{"compound": "gaseous H2SO4", "system": "name: sulfuric acid", "method": "binary-encounter-Bethe (BEB) theory on Hartree-Fock orbitals with an ωB97M-V threshold", "remark": "not checked against measurements", "electron energy E_max at peak ionization cross section [eV]": 104}
{"compound": "Ta2N", "space_group": "P-31m", "system": "dissolved Li, rich limits set by the pure elements or spontaneous vacancies, ignoring other compounds", "method": "r²SCAN", "remark": "this method missed its lab check", "activation energy for Ta-vacancy-mediated diffusion at equilibrium under Ta-rich conditions, referenced to the most stable site [eV]": 5.93, "equilibrium activation energy for diffusion by the Ta vacancy mechanism, relative to its most stable site (N-rich limit) [eV]": 4.39}
{"compound": "the aqueous cleavage of the Zr-N bond of Zr(OH)3-NHZr(OH)3 (a cluster model of the oxidised surface of a nitride of Zr) by OH⁻", "system": "3 further explicit waters, etchant at 1 mol/L, hydrolysis", "method": "PBE0-D3(BJ)/SMD//B3LYP-D4", "remark": "this method missed its lab check; rough, as its top isn't a saddle; the metal has fewer neighbors than in many solids, so may react far more easily than its film; the metal may hold too few waters; ωB97M-V's barriers on metals are below measured ones; forms with a further bridge, which can be much lower, were left out", "Gibbs free energy barrier at 25 °C (largest rise from the reactants or any preceding minimum) [kJ mol⁻¹]": 39.6, "log10 of the Eyring rate constant per bond (s⁻¹) at 25 °C and 1 M etchant": 5.9}
{"compound": "methylated amorphous SiO2 (a model of SiOCH), with 2.8 Si-CH3 and 1.4 OH per nm², carrying the product of O-H* + Ru(cymene)(chd) → O-Ru(cymene)(chd·H)*", "system": "H2 adsorbed, slab cell with a surface area of 1.45 nm²", "method": "transition-state theory on rev-vdW-DF2//r²SCAN+rVV10", "remark": "not checked against measurements; one patch of a glass that a learned potential made; the slab may have a lower form", "log10 of the rate constant for non-dissociative desorption in s⁻¹ at 250 °C": 13.0, "log10 of the rate constant for non-dissociative desorption in s⁻¹ at 350 °C": 13.0, "log10 of the rate constant for non-dissociative desorption in s⁻¹ at 450 °C": 12.9}
{"compound": "amorphous InGaZnO4 with 6.9 OH per nm²", "system": "reaction O-InCl2* + H2O → O-InCl(OH)* + HCl (co-reactant's ligand exchange; following O-H* + InCl3 → O-InCl2* + HCl; the grafted In is bonded to three O of the surface), 1.16 nm² cell", "method": "rev-vdW-DF2//r²SCAN+rVV10", "remark": "r2SCAN+rVV10 missed its lab check on barriers; a higher saddle may lie on the way; a lower path may exist; no saddle was found; one patch of a glass that a learned potential made", "activation energy with respect to the adsorbed reactant [eV]": 1.48}
{"compound": "Pb + Bi system (two neutral atoms in free space)", "system": "lowest state found, referenced to the free atoms", "method": "scalar-relativistic CCSD(T)", "remark": "not checked against measurements; lacks spin-orbit coupling, which matters here", "V(r = 1.2 Å) [eV]": 188.9, "V(r = 1.3 Å) [eV]": 122.7, "V(r = 1.4 Å) [eV]": 80.12, "V(r = 1.5 Å) [eV]": 52.45, "V(r = 1.6 Å) [eV]": 34.23, "V(r = 1.8 Å) [eV]": 13.95}
{"compound": "H-terminated Si(111) (one H per surface Si atom)", "system": "etch step (*Si)3Si(NH2) + HF(g) → (*Si)2SiF(NH2) + *SiH (HF breaking the Si-Si back bond), 1.15 nm² slab model", "method": "r²SCAN+rVV10", "difference in outward supercell dipole between the transition state and the starting surface (TS minus surface) [e Å]": -0.12, "q_Hirshfeld(reacting F, TS) [e]": -0.18, "q_Hirshfeld(reacting H, TS) [e]": 0.01, "out-of-plane dipole change per cell with the reaction products still adsorbed (relative to the surface before reaction, positive outwards) [e Å]": -0.08}
{"compound": "wurtzite GaN", "space_group": "No. 186", "system": "migration of the Si_Ga–v_Ga pair, path: the lowest for long-range travel within one plane, charge -2", "method": "PBEsol", "remark": "not checked against measurements", "barrier height for migration [eV]": 3.18}
{"compound": "aqueous reaction H2O + In(OH)2(OIn(OH)2(H2O))(H2O) → In(OH)3(H2O) + In(OH)3(H2O)", "system": "non-ionized species at 1 mol·L⁻¹ in pure water, solvent not modeled explicitly", "method": "ωB97M-V/C-PCM//B3LYP-D4", "remark": "checked against only a few measurements", "ΔrG(25 °C) [kJ mol⁻¹]": 39.4}
{"compound": "In-Ga-Zn oxide (amorphous, 1:4:1 metal atomic ratio)", "system": "Ga atom (neighbours O at 1.81, 1.83 and 1.88 Å; nearest metal Zn at 2.96 Å; 2.09 Å from the defect) with the most spin in its sphere at interstitial H (charge 0; as a hydroxyl; nearest metals Ga at 2.1 Å, Ga at 2.4 Å, Zn at 2.4 Å, Ga at 2.6 Å and Ga at 3.3 Å)", "method": "r²SCAN", "remark": "not checked against measurements; a learned potential made the glass; it may ionize in a larger cell; this method's Ga and In couplings were 30 to 70% too small in two measured radicals; the isotropic part lacks core polarization; this form is never the stable one in HSE06", "isotropic average Tr(A)/3 of the ⁶⁹Ga hyperfine tensor [MHz]": 2059, "principal value of A(⁶⁹Ga) with the smallest magnitude [MHz]": 1983, "⁶⁹Ga hyperfine principal value (intermediate in magnitude) [MHz]": 1987, "principal value of A(⁶⁹Ga) with the largest magnitude [MHz]": 2207}
{"compound": "surface reaction CH₂NCH₂(ads) + O(ads) → CH₂NCH(ads) + OH(ads) on Cu(111)", "method": "harmonic transition-state theory on RPBE//rev-vdW-DF2", "base-10 logarithm of the per-site forward rate constant in s⁻¹ at 200 °C and unit coverages": 3.3, "base-10 logarithm of the per-site forward rate constant in s⁻¹ at 300 °C and unit coverages": 5.0, "base-10 logarithm of the per-site forward rate constant in s⁻¹ at 400 °C and unit coverages": 6.2, "log10 of the backward rate constant in site⁻¹ s⁻¹ at 300 °C and unit coverages": 4.1}
{"compound": "BF₃ on the bare rhodium (111) surface", "system": "molecular adsorbate, areal density 1.01 nm⁻²", "method": "r²SCAN+rVV10", "shortest nonbonded distance from F of the adsorbed species to Rh of the substrate surface [Å]": 3.02, "largest Δd(B-F) on adsorption [Å]": 0.006}
{"compound": "clean Co(0001)", "system": "bis(ethylcyclopentadienyl)ruthenium adsorbed on a full inhibitor layer of aniline (bound by aniline → C6H6N* + ½ H2; 2.0 per nm²), less one molecule per cell,, slab cell with a surface area of 1.47 nm²", "method": "rev-vdW-DF2//r²SCAN+rVV10", "remark": "not checked against measurements", "E_ads of the molecule (negative = bound) [eV]": -0.87}
{"compound": "second transition state in the aqueous oxidation of the Si-Si bond of SiH2(OH)-SiH2BH3⁻ (a cluster model of boron-doped silicon) by H2O2", "system": "3 further explicit waters, etchant at 1 mol/L, multistep oxidation; at this point: Si-O forms, Si-Si breaks, O-O breaks and 3 H transfers", "method": "ωB97M-V/SMD//B3LYP-D4", "Si–Si(leaving group) Wiberg bond index": 0.76, "net atomic charge of the silicon centre from intrinsic atomic orbitals [e]": 0.95, "leaving Si atom charge (IAO) [e]": 0.33}
{"compound": "gas-phase reaction Si(NMe2)2(OH)2 → Si(NMe2)2(OH) + OH", "method": "a collision-limit estimate on PBE0-D3(BJ)", "remark": "not checked against measurements", "log₁₀ of the upper-bound high-pressure-limit rate coefficient in s⁻¹ at 200 °C": -40.6, "log₁₀ of the upper-bound high-pressure-limit rate coefficient in s⁻¹ at 300 °C": -30.3, "log₁₀ of the upper-bound high-pressure-limit rate coefficient in s⁻¹ at 400 °C": -23.0}
{"compound": "H + Ar system (two neutral atoms in free space)", "system": "lowest state found, referenced to the free atoms", "method": "scalar-relativistic LDA", "remark": "not checked against measurements", "V(r = 0.6 Å) [eV]": 39.55, "V(r = 0.7 Å) [eV]": 23.37, "V(r = 0.8 Å) [eV]": 14.35, "V(r = 0.9 Å) [eV]": 9.219, "V(r = 1 Å) [eV]": 6.194, "V(r = 1.1 Å) [eV]": 4.330}
{"compound": "the reaction MoCp(CO)2(NO)(g) + 6 O2(g) → Mo(s) + 7 CO2(g) + 5/2 H2(g) + NO(g)", "method": "ωB97M-V with measured sublimation enthalpies", "remark": "this method missed its lab check", "ΔH_rxn(298 K) [eV]": -25.46}
{"compound": "gas-phase reaction MoF2 → MoF + F", "method": "ωB97M-V//PBE0-D3(BJ)", "BDE_298 [kJ mol⁻¹]": 510.1, "reaction Gibbs free energy at 298 K and 1 bar [kJ mol⁻¹]": 476, "reaction Gibbs free energy at 500 K and 1 bar [kJ mol⁻¹]": 452, "reaction Gibbs free energy at 700 K and 1 bar [kJ mol⁻¹]": 429}
{"compound": "B1 YTe", "system": "structure optimized with r2SCAN", "method": "r²SCAN + Boltzmann transport with a constant mean free path", "remark": "this method missed its lab check; without dispersion, so weakly bound layers or chains may lie too far apart; the lattice has imaginary phonons at 295 K in one or more functionals", "295 K Hall concentration (unsigned, from the mean Hall coefficient) [×10²² cm⁻³]": 2.13, "Hall mobility at 295 K normalized to a 1 nm mean free path [cm2/V·s]": 2.41}
{"compound": "bare TiN(100)", "system": "reaction MoF6 → MoF6* (between the inhibitors) at a full inhibitor layer of ethanol (bound by EtOH → C2H5O* + ½ H2; 6.7 per nm²), 1.78 nm² cell", "method": "optB88-vdW//r²SCAN+rVV10", "remark": "not checked against measurements; the top may be a constrained point on the way into the layer", "transition-state energy relative to the separated reactants [eV]": -0.36}
{"compound": "an O vacancy with added S near the interface of amorphous HfO2 on amorphous InGaZn4O7", "system": "0.2 Å into the amorphous HfO2 from interface 1", "method": "HSE06", "remark": "one site in one model", "total spin magnetization in charge state 0 [Bohr magnetons]": 0.00, "shortest bond distance from the S atom, to a neighbouring Zn, charge state 0 [Å]": 2.268, "IAO-based partial atomic charge on S at total charge 0 [e]": -0.76}
{"compound": "Al-terminated θ-CuAl₂(110)/Al₂-terminated θ-CuAl₂(110) interface with 11.5 × 10¹⁴ F atoms/cm²", "system": "from bottom to top, no twist between close-packed directions", "method": "r²SCAN + Landauer transport", "remark": "this method missed its lab check on sharp joins of pure metals; an idealized interface; may not be converged; a lower structure may exist", "areal resistance [fΩ m²]": 10.1, "mean probability of electron backscattering at the interface [%]": 90.0, "Landauer–Büttiker conductance per unit area [×10¹⁵ S/m²]": 0.08942}
{"compound": "the gas-phase ion-pair formation e⁻ + WCl5(PMe3) → WCl4(PMe3)⁺ + Cl⁻ + e⁻", "method": "ωB97M-V//ωB97X-D3(BJ)", "remark": "not checked against measurements", "thermochemical onset at 0 K [eV]": 6.49}
{"compound": "Cl₂ on hydroxylated monoclinic ZrO₂(1̄11) with 4.5 bridging OH per nm²", "system": "coverage 0.75 per nm², reacted: split into Cl (on Zr) and OHCl (with OH from the surface, on Zr), 1 Cl-Cl bond opened", "method": "rev-vdW-DF2//r²SCAN+rVV10", "remark": "not checked against measurements; other products may be lower", "adsorption energy with surface reaction, referenced to the gas-phase molecule (exothermic negative) [eV]": -0.80}